Simulation summary

## tetragonal Zn₂PdTa (110) (space group P4/mmm), 10.1 Å slab
r2SCAN+SOC results
near-Fermi-level density of states (DOS, window half-width ≈ 0.2 eV): 0.571 states/eV per atom

## CsCl-type ZnRh (110), 10.5 Å slab
BLYP results
remark: doubtful: the k-mesh, or the interpolation on it, may be too coarse
near-Fermi-level density of states (DOS, window half-width ≈ 0.2 eV): 0.830 states/eV per atom

## rhombohedral ZrSc₂N₂ (11-20) (space group R-3m), 11.2 Å slab
HSE06 results
near-Fermi-level density of states (DOS, window half-width ≈ 0.2 eV): 0.387 states/eV per atom

## orthorhombic Co₃FeGe (001) (space group Cmcm), 7.9 Å slab
HSE06 results
near-Fermi-level density of states (DOS, window half-width ≈ 0.2 eV): 0.216 states/eV per atom
spin polarization near the Fermi level: 24.72 %
maximum local spin moment: 3.394 Bohr magnetons

## cubic In₂Rh (111) (space group Fm-3m), 3.6 Å slab
LDA results
remark: doubtful
near-Fermi-level density of states (DOS, window half-width ≈ 0.2 eV): 0.630 states/eV per atom

## Ru2CuAl3, (010) film, about 12 Å thick ({110} on the underlying cubic axes)
LDA results
near-Fermi-level density of states (DOS, window half-width ≈ 0.2 eV): 0.356 states/eV per atom

## hexagonal Al₃Pd₂RhHf₃ (space group P-62m)
r2SCAN+D3(BJ)-ATM results
near-Fermi-level density of states (DOS, window half-width ≈ 0.2 eV): 0.510 states/eV per atom

## NbMo (space group P4/nmm)
vdW-DF3-opt2 results
near-Fermi-level density of states (DOS, window half-width ≈ 0.2 eV): 0.645 states/eV per atom

## Mg4CuIn (space group C2/c), (001) surface, 9.9 Å film
r²SCAN results
near-Fermi-level density of states (DOS, window half-width ≈ 0.2 eV): 0.399 states/eV per atom

## orthorhombic NiFe₂Te₂ (space group Ibam), two-dimensional (2D) nanosheet, 1 layer thick
LDA results
near-Fermi-level density of states (DOS, window half-width ≈ 0.2 eV): 1.010 states/eV per atom
spin polarization near the Fermi level: -26.10 %
maximum local spin moment: 2.564 Bohr magnetons

## tetragonal Al₃Ir (100) (space group P4₂/mnm), 9.8 Å slab
v2-sregTM results
near-Fermi-level density of states (DOS, window half-width ≈ 0.2 eV): 0.415 states/eV per atom

## Nb11Mo (space group Cmmm), (010) surface, 6.9 Å film
HSE03 results
near-Fermi-level density of states (DOS, window half-width ≈ 0.2 eV): 1.090 states/eV per atom